First-principles data

Compound & Space group & Method & Bulk modulus [GPa] \\
\hline
Ti5Pb3 & Cmmm & PET-OMat-S (machine-learned potential) & 92 \\